Simulation summary

- ZnNiIn4Al4F30 in P-1: r2SCAN+rVV10 net moment 0.00 μB/atom
- InBO3 in R32: r2SCAN net moment 0.00 μB/atom
- Ba2BiRhO5 (barium bismuth rhodium oxide) in Cmcm: HSEsol net moment 0.00 μB/atom
- intermetallic CsBa2Au5 in Cmcm: r2SCAN net moment 0.00 μB/atom
- NaHf2Ta4Bi2 in I4/mmm: r2SCAN net moment 0.00 μB/atom
- diantimony triselenide (Sb2Se3) in P-3c1: r2SCAN+D4 net moment 0.00 μB/atom
- PbFe7(SO4)8(OH)7·H2O in P1: r2SCAN+U+rVV10 net moment 0.00 μB/atom
- Ba2O (barium oxide) in P4/nmm: r2SCAN+rVV10 net moment 0.00 μB/atom
- ZnZrSe2S in P-3m1: r2SCAN net moment 0.00 μB/atom
- intermetallic Ti4Nb4Pt9 in I4mm: PBEsol net moment 0.00 μB/atom
- In2Ti5O11 (indium titanium oxide) in P-1: r2SCAN+U+rVV10 net moment 0.00 μB/atom
- Zr2VCo2IrGeBi2 in Imm2: r2SCAN net moment 0.00 μB/atom
- intermetallic Li2Mn2Al3 in I4/mmm: r2SCAN net moment 0.00 μB/atom
- Li2Ag6Ru3IrO12 in P312: r2SCAN net moment 0.29 μB/atom
- intermetallic Mg3Pt6HgGa2 in I4/mmm: PBEsol net moment 0.00 μB/atom
- In2Mo3O12 in Pbcn: r2SCAN net moment 0.00 μB/atom